MgAl2SiN4 (space group Pmn2_1); hybrid DFT (HSE06); energy of formation -1.4 eV per atom